DFT results

At the DFT (LDA) level, Fe3NiB2 (Fmm2) shows a density of states within about 0.2 eV of the Fermi energy of 1.027 states/eV per atom, a spin polarisation of the electronic states near the Fermi level of -28.87 % and a maximum local spin moment of 1.559 μ_B.